DFT results

## interstitial P atom in the subsurface layers of the Si/Ti-terminated TiSi(210) slab, axes b < c < a, 1.0 P atoms/nm², most stable site 2.15 to 4.3 Å deep
rev-vdW-DF2 results
remark: metastable, as a structure with a displaced host atom lies over 1 eV lower
frequency ν of the softest of the three localized P modes with the host held fixed: 275 1/cm
P vibrational frequency (second highest of three modes, frozen lattice): 367 1/cm
P local vibrational mode (LVM) frequency, highest of three, host frozen: 400 1/cm